## tetragonal CuGa2AsTe2 (No. 119)
PBEsol results
modulus of rigidity (Hill average): 29.45 GPa
Young's modulus (Voigt–Reuss–Hill average): 75.82 GPa
elastic stiffness coefficient c11: 101.6 GPa
elastic stiffness coefficient c12: 30.06 GPa
elastic stiffness coefficient c13: 46.11 GPa
elastic stiffness coefficient c33: 86.53 GPa

## TaPd9In2 (I4/mmm)
MACE-MPA-0 (machine-learned potential) results
modulus of rigidity (Hill average): 65.58 GPa
Young's modulus (Voigt–Reuss–Hill average): 172.9 GPa
elastic stiffness coefficient c11: 259.7 GPa
elastic stiffness coefficient c12: 92.35 GPa
elastic stiffness coefficient c13: 126.6 GPa
elastic stiffness coefficient c33: 220.1 GPa

## tetragonal intermetallic Fe4Co5 (No. 139)
PET-OMat-S (machine-learned potential) results
modulus of rigidity (Hill average): 81.75 GPa
Young's modulus (Voigt–Reuss–Hill average): 212.0 GPa
elastic stiffness coefficient c11: 231.8 GPa
elastic stiffness coefficient c12: 144.2 GPa
elastic stiffness coefficient c13: 143.6 GPa
elastic stiffness coefficient c33: 235.6 GPa

## tetragonal beryllium silver chloride BeAg2Cl4 (No. 121)
PET-OMAD-S (machine-learned potential) results
modulus of rigidity (Hill average): 3.09 GPa
Young's modulus (Voigt–Reuss–Hill average): 8.81 GPa
elastic stiffness coefficient c11: 21.56 GPa
elastic stiffness coefficient c12: 16.97 GPa
elastic stiffness coefficient c13: 22.30 GPa
elastic stiffness coefficient c33: 31.21 GPa

## orthorhombic Rb3NbS2Te2 (No. 42)
r²SCAN results
modulus of rigidity (Hill average): 5.99 GPa
Young's modulus (Voigt–Reuss–Hill average): 15.68 GPa
νH: 0.308
aggregate compressional wave velocity VP: 2.467 km/s
shear sound speed (polycrystalline): 1.300 km/s
Debye characteristic temperature from elastic data: 127.5 K

## MnFe2Ni3 (Amm2)
MEAM (force field) results
modulus of rigidity (Hill average): 67.10 GPa
Young's modulus (Voigt–Reuss–Hill average): 177.9 GPa
νH: 0.326
aggregate compressional wave velocity VP: 5.626 km/s
shear sound speed (polycrystalline): 2.859 km/s
Debye characteristic temperature from elastic data: 421.9 K

## HfFe4Ge2 (P42/mnm)
SevenNet-l3i5 (machine-learned potential) results
modulus of rigidity (Hill average): 36.97 GPa
Young's modulus (Voigt–Reuss–Hill average): 102.4 GPa
elastic stiffness coefficient c11: 175.1 GPa
elastic stiffness coefficient c12: 143.6 GPa
elastic stiffness coefficient c13: 133.1 GPa
elastic stiffness coefficient c33: 167.3 GPa

## rhombohedral calcium lutetium oxide Ca3Lu4O9 (No. 146)
SevenNet-l3i5 (machine-learned potential) results
modulus of rigidity (Hill average): 52.61 GPa
Young's modulus (Voigt–Reuss–Hill average): 138.2 GPa
elastic stiffness coefficient c11: 215.3 GPa
elastic stiffness coefficient c12: 98.30 GPa
elastic stiffness coefficient c13: 59.13 GPa
elastic stiffness coefficient c33: 249.3 GPa